First-principles data

## α-cristobalite SiO2(101) with 4.9 single silanols per nm², O atom (in C9H23HfN2O; bonded to C and Hf; accepting an H bond from O) of the adsorbed product of the step O-Hf(NEtMe)3* + iPrOH → O-Hf(NEtMe)2(OiPr)* + HNEtMe (earlier: Hf(NEtMe)4 binds at O-H and loses NEtMe as HNEtMe), coverage 0.61 per nm²
PBEsol ΔSCF on r²SCAN+rVV10 geometries results
remark: its lab check passed, but had no case like this; the product may have lower forms
BE(O 1s) relative to E_vac of the surface prior to adsorption (single-line experimental calibration): 536.62 eV
O 1s CLS relative to the substrate component: -1.32 eV